Simulation summary

an O vacancy near the interface of nitrided SiO2 on the polar faces of 4H-SiC, 5.4 Å into the amorphous SiO2 from interface 2, the C face, (000-1), of 4H-SiC against nitrided SiO2, at a site bonded to 2 Si; HISS (remark: one site in one model; a lower state of another sort isn't counted; not converged with the cell's size; the same calculation in HSE06 missed its lab check); Fermi level above the 4H-SiC VBM at which charge states +2 and 0 have equal formation energy 1.13 eV